r2SCAN+rVV10 run on CuSe2O5 (C2/c, no. 15) finished: Cu 3d PDOS per atom integrated over occupied states = 9.2, band center ε_3d − E_VBM of occupied Cu states = -1.94 eV, Se 4p PDOS per atom integrated over occupied states = 2.0, band center ε_4p − E_VBM of occupied Se states = -5.44 eV, O 2p PDOS per atom integrated over occupied states = 4.8, band center ε_2p − E_VBM of occupied O states = -3.58 eV
r2SCAN run on MgAu2Zn (P4/mmm, no. 123) finished: Au 5d PDOS per atom integrated over occupied states = 9.8, band center ε_5d − EF of occupied Au states = -5.08 eV, Zn 3d PDOS per atom integrated over occupied states = 10, band center ε_3d − EF of occupied Zn states = -7.87 eV
r2SCAN+rVV10 run on CsLaIn2Br6 (R3, no. 146) finished: Cs 5p PDOS per atom integrated over occupied states = 6.0, band center ε_5p − E_VBM of occupied Cs states = -7.66 eV, La 5d PDOS per atom integrated over occupied states = 1.6, La 4f PDOS per atom integrated over occupied states = 0.2, band center ε_4f − E_VBM of occupied La states = -1.78 eV, In 5s PDOS per atom integrated over occupied states = 1.9
r2SCAN run on Rh12GaB6 (Im-3, no. 204) finished: B 2p PDOS per atom integrated over occupied states = 2.3, band center ε_2p − EF of occupied B states = -5.52 eV
r2SCAN run on MgHf2Pd3 (P4/mmm, no. 123) finished: Hf 5d PDOS per atom integrated over occupied states = 2.9, band center ε_5d − EF of occupied Hf states = -2.94 eV, Pd 4d PDOS per atom integrated over occupied states = 9.3, band center ε_4d − EF of occupied Pd states = -3.91 eV
r2SCAN run on La2ZnAl (Fm-3m, no. 225) finished: La 5d PDOS per atom integrated over occupied states = 2.4, band center ε_5d − EF of occupied La states = -1.64 eV, La 4f PDOS per atom integrated over occupied states = 0.1, band center ε_4f − EF of occupied La states = -0.88 eV, Zn 3d PDOS per atom integrated over occupied states = 10, band center ε_3d − EF of occupied Zn states = -7.18 eV
r2SCAN run on Eu3Gd(PO4)4 (Cm) finished: Eu 5d PDOS per atom integrated over occupied states = 1.1, band center ε_5d − E_VBM of occupied Eu states = -3.49 eV, Eu 4f PDOS per atom integrated over occupied states = 6.2, band center ε_4f − E_VBM of occupied Eu states = -0.79 eV, Gd 5d PDOS per atom integrated over occupied states = 1.1, band center ε_5d − E_VBM of occupied Gd states = -3.45 eV
r2SCAN+rVV10 run on CuNb4C2S4 (P3m1, no. 156) finished: Cu 3d PDOS per atom integrated over occupied states = 9.7, band center ε_3d − EF of occupied Cu states = -3.12 eV, Nb 4d PDOS per atom integrated over occupied states = 4.0, C 2p PDOS per atom integrated over occupied states = 3.2, band center ε_2p − EF of occupied C states = -4.59 eV, S 3p PDOS per atom integrated over occupied states = 4.5
r2SCAN+rVV10 run on Tl5InCl6 (C2/m) finished: Tl 6s PDOS per atom integrated over occupied states = 1.9, band center ε_6s − E_VBM of occupied Tl states = -3.96 eV, Tl 6p PDOS per atom integrated over occupied states = 0.8, In 5s PDOS per atom integrated over occupied states = 1.9, band center ε_5s − E_VBM of occupied In states = -2.21 eV, In 5p PDOS per atom integrated over occupied states = 0.8
r2SCAN run on Sc3Rh2Cu (P4/mmm, no. 123) finished: Sc 3d PDOS per atom integrated over occupied states = 1.8, band center ε_3d − EF of occupied Sc states = -2.42 eV, Rh 4d PDOS per atom integrated over occupied states = 8.4, band center ε_4d − EF of occupied Rh states = -2.90 eV, Cu 3d PDOS per atom integrated over occupied states = 9.7, band center ε_3d − EF of occupied Cu states = -3.30 eV
r2SCAN run on AcSi3N5 (P2_12_12_1, no. 19) finished: Ac 6d PDOS per atom integrated over occupied states = 1.2, band center ε_6d − E_VBM of occupied Ac states = -2.49 eV, Ac 5f PDOS per atom integrated over occupied states = 0.4, band center ε_5f − E_VBM of occupied Ac states = -2.43 eV, Si 3p PDOS per atom integrated over occupied states = 1.1, band center ε_3p − E_VBM of occupied Si states = -4.96 eV
r2SCAN run on BaSr2In2 (P4/mbm, no. 127) finished: Ba 5p PDOS per atom integrated over occupied states = 6.0, band center ε_5p − EF of occupied Ba states = -14.73 eV, In 5s PDOS per atom integrated over occupied states = 1.6, band center ε_5s − EF of occupied In states = -5.10 eV, In 5p PDOS per atom integrated over occupied states = 3.1, band center ε_5p − EF of occupied In states = -1.09 eV